## trigonal KSrBiI₆ (P312, trigonal)
WC results
bulk modulus: 9 GPa